Computed values

When F solute at the Σ19(116)[1-10] symmetric tilt GB in bcc Mo (1.63 solute atoms per nm²) is calculated with RPBE (remark: the same calculation in r2SCAN missed its lab check), the segregation energy at the most stable site, relative to the most stable site in bulk Mo (negative = bound) is -2.90 eV.
We ran transition-state theory on r2SCAN+rVV10 on the reaction [C11H19O2]* + Hf(NMe2)4 → NMe2* + [C11H19O2]Hf(NMe2)3 (Hf(NMe2)4 = tetrakis(dimethylamido)hafnium) at a full inhibitor layer of 2,2,6,6-tetramethyl-3,5-heptanedione (enol) (bound by Hthd + NH2* → C11H19O2* + NH3; 1.7 per nm²), less one molecule per cell, on NH₂/NH-terminated amorphous Si₃N₄ (4.3 NH₂/nm², 4.3 NH/nm²) (1.16 nm² cell, gas at 10 Pa) (remark: not checked against measurements; from a constrained structure, not a true saddle; its edge-sharing tetrahedra may be unusually reactive; one patch of a glass that a learned potential made; other bonds change too; the reference layer relaxed to a lower form; the slab has a lower form; with estimated vibrations) and found that its log10 of the frequency factor for reaction of the adsorbed molecule in s⁻¹ at 250 °C is 7.4 and its common logarithm of the forward reaction rate coefficient (per second, from the adsorbed state) at 250 °C is -41.5.
We ran transition-state theory on ωB97M-V//r2SCAN+rVV10 on the reaction C4H12NSi* + H2 → C4H13NSi + H* at a full inhibitor layer of bis(dimethylamino)dimethylsilane (bound by SiMe2(NMe2)2 + H* → SiC4H12N* + C2H7N; 1.7 per nm²) on amorphous HfO₂ surface bearing 6.7 OH groups per nm² (1.19 nm² cell, gas at 10 Pa) (remark: r2SCAN+rVV10 missed its lab check on layers' densities and losses; from a constrained structure, not a true saddle; one patch of a glass that a learned potential made; with estimated vibrations) and found that its log10(net TOF / s⁻¹) at 150 °C, without competing reactions is -31.4, its log10(net TOF / s⁻¹) at 250 °C, without competing reactions is -25.1, its log10(net TOF / s⁻¹) at 350 °C, without competing reactions is -20.7 and its log10(net TOF / s⁻¹) at 450 °C, without competing reactions is -17.6.
When the point defect C_Mg in periclase (magnesia) (charge -2, 2 unpaired electrons, C relaxed off the site, like an interstitial beside a vacancy) is calculated with HSE, the d(C–O) for the 4th–5th nearest O atoms among those neighbouring C or its original site is 2.89 Å, the C–O stretching force constant for the 4th to 5th nearest O among the neighbors of C and of its initial site is 1.5 eV/Å², the C–O distance (6th nearest O among the neighbors of C and of its original site) is 3.68 Å and the stretching constant k(C–O) for the 6th nearest O among atoms neighboring C or its starting site is -0.1 eV/Å².
When the surface step with line direction [011] on the (100) plane of titanium mononitride (TiN) [#225] (unreconstructed, one layer high, from the vicinal (9 -1 1) surface with terraces 13.4 Å wide, lowest-energy edge termination in PBEsol at midway chemical potentials, whose least coordinated atom is N with 3 neighbours, with 0.5 more N atoms per period than the crystal and its terraces would have) is calculated with r2SCAN+rVV10 on rescaled PBEsol geometries (remark: such dipoles came out smaller than the few measured ones), the step-induced dipole moment μ per edge repeat (μ > 0 lowers the work function) is -0.635 D.
When the reaction Al(CH3O)Cl2* → Al(CH3O)Cl* + Cl* on Al-terminated Al3Ta(110) is calculated with harmonic transition-state theory on RPBE//rev-vdW-DF2, the log10 of the forward rate constant in s⁻¹ at 200 °C is 8.2, the log10 of the forward rate constant in s⁻¹ at 300 °C is 9.1, the log10 of the forward rate constant in s⁻¹ at 400 °C is 9.7, the log10 k_b (s⁻¹ per site, unit coverages) at 300 °C is 12.8 and the log10 of the reaction probability per incident gas molecule at 300 °C is 0.0.
When H interstitial near the amorphous SiO₂/amorphous InGaZnO₄ interface (5.7 Å into the amorphous SiO2 from interface 1, bonded to 1 O at charge +1, bonded to 1 Si at charge -1) is calculated with TASK (remark: one site in one model; a metastable level in HSE06; includes a wider rearrangement of the stack; its depth differs with its charge; the same calculation in HSE06 missed its lab check), the 0/-1 CTL referenced to the VBM of amorphous InGaZnO₄ is 1.87 eV.
When the band of the S-H stretch of SH2 bonded to Zn (mixed with the S-H stretch of SH bonded to Zn; the highest in wavenumber of 6 such; one mode per cell) on zinc-blende ZnS(110), with one H2S for each top Zn, a third of them split into SH and H (1.2 nm² cell) is calculated with rev-vdW-DF2 (remark: not checked against measurements), the IR band intensity per simulation cell (electric field along the surface normal) is 0.0 km/mol.
When ordinary oxygen site in the vicinity of the interface of amorphous HfO₂ on amorphous In₂O₃ (5.5 Å into the amorphous HfO2 from interface 2, total charge +1, reaction: O-H → H on another O, sought towards the channel's middle) is calculated with HSE (remark: one path at one site in one model; not checked against measurements), the barrier height for the reverse reaction is 0.12 eV.
We ran DD-PBE0 on HSE06 geometries on Si on Hf's site in HfSiO4 [I41/amd] (charge +2, spin 1, about C1 symmetry) (remark: a lower, rearranged state exists) and found that its combined contribution of all hafnium atoms to the net spin magnetisation is -0.02 electrons, its combined contribution of all oxygen atoms to the net spin magnetisation is 2.05 electrons and its combined contribution of all silicon atoms to the net spin magnetisation is -0.03 electrons.
We ran scalar-relativistic ωB97M-V on the phosphorus–antimony neutral-atom pair in isolation (lowest electronic state found, classical scattering by the repulsive part of the potential, by centre-of-mass energy) (remark: not checked against measurements; the basis may hold a barely bound electron too tightly) and found that its σ_MT(E = 3000 eV) is 0.616 Å².
We ran ωB97M-V/SMD//B3LYP-D4 with 12 explicit outer waters on aqueous [Cu(H2NSO3)(H2O)5]⁺ (octahedral, doublet, ligand bound by 1 amide N; ligand, in any protonation state: sulfamate) and found that its Σq_IAO(outer H2O) is 0.41 e.
When a 2-atom Zn cluster on monolayer WSe2 (lowest heaped or upright form) is calculated with r2SCAN+rVV10, the minimum intra-cluster Zn-Zn bond length is 2.89 Å, the min. distance to a surface selenium atom is 3.33 Å, the total Bader charge of the cluster is 0.10 e, the net Hirshfeld spin moment of the cluster is 0.0 μ_B and the cluster–support adhesion energy, E_adh (gas-phase cluster fixed in the adsorbed geometry as reference, positive for binding) is 0.23 eV.
We ran LAK ΔSCF on r2SCAN geometries on an O atom (neighbours Ga at 1.86 Å (which has 4 O), Ga at 2.10 Å (4 O), In at 2.16 Å (6 O), In at 2.23 Å (6 O); 2.35 Å from the defect) at interstitial H (charge -1; as H on metal; nearest metals Ga at 1.7 Å, Ga at 1.8 Å, Ga at 2.5 Å, In at 2.8 Å and Ga at 3.2 Å) in amorphous phase of InGaZnO₄ (270 K/ps quench) (remark: not checked against measurements; a learned potential made the glass; usually not the lowest form at this charge; includes a lasting rearrangement of the glass; without the cell's charged background, about 0.2 eV higher per unit of positive charge) and found that its O 1s core-level shift (CLS) from the mean O binding energy in the pristine film is 0.45 eV.
We ran rev-vdW-DF2//r2SCAN+rVV10 on the reaction Zn(acac)* + F* + Hacac(g) → Zn(acac)2* + HF(g) at the added Zn atom (originally bonded to 5 F) on ZnF₂(110) with one added ZnF₂ unit (1.65 nm² cell) (remark: not checked against measurements) and found that its ligand uptake energy (negative = exothermic) is -0.27 eV.
When the reaction Al(acac)(CH3)* → Al(CH3)* + acac* on Rh(111) (acac: acetylacetonate) is calculated with rev-vdW-DF2 (remark: this method missed its lab check), the E_a from the adsorbed reactant is 1.27 eV.